## monoclinic AsFe$_2$PSe$_6$ in Cm, monoclinic, 2D form, 1 layer
rev-vdW-DF2 results
remark: doubtful
VBM depth below vacuum: 5.26 eV

## InSb in Pmmn, (010) surface, 8.8 Å film
DFT (LDA) results
DOS within ~0.2 eV of E$_F$: 0.401 states/eV per atom

## rutile-type O$_2$Os, neutral boron interstitial defect ($\mathrm{B_{i}}$), 24-atom cell, O-rich
DFT (LDA) results
remark: doubtful: it includes the strain energy of another functional's geometry
formation energy E$_f$: 0.78 eV

## monoclinic Hf$_2$S$_3$Se$_5$Sn$_2$ in Pm, monoclinic, substitutional chlorine impurity at the selenium site ($\mathrm{Cl_{Se}}$) (site 2 of 5), 1 in 10
DFT-PBE results
remark: doubtful: it includes the strain energy of another functional's geometry
substitution energy E$_{sub}$: -1.19 eV

## cubic Ir-Al-Ga compound Ir$_4$Al$_3$Ga in Im$\bar{3}$m, cubic
DFT-PBE results
remark: doubtful: it includes the strain energy of another functional's geometry
mixing energy relative to IrGa and IrAl in the Pm$\bar{3}$m structure: 9.457 meV atom⁻¹

## wurtzite AlAs(10$\bar{1}$0) surface in P6$_3$mc, hexagonal, 10.4 Å film
WC results
electron affinity χ: 3.88 eV
measured: AlAs (F-43m): electron affinity = 3.5 eV (approximate value)

## monoclinic hafnium titanium silicide HfTiSi$_2$(0 1 0) surface in P2$_1$/m, monoclinic, 5.5 Å film
DFT (LDA) results
work function φ: 4.21 eV

## monoclinic GeSi$_4$ in Cm, monoclinic, substitutional tin impurity at the germanium site ($\mathrm{Sn_{Ge}}$) (site 2 of 2), 1 in 6
GFN1-xTB (tight binding) results
calculated max. energy gap near E$_F$: 0.396 eV
calculated energy gap between occupied and unoccupied states: 0.396 eV
measured: Si0.8Ge0.2 (alloy, amorphous): optical gap = 1.62 eV (film, hydrogenated (a-Si1-xGex:H), glow discharge)